Simulation summary

- (001) face of silicon after addition of 1 germanium, 1 phosphorus and 3 hydrogen atoms (structure no. 824159): r²SCAN energy referenced to the starting point -2.97 eV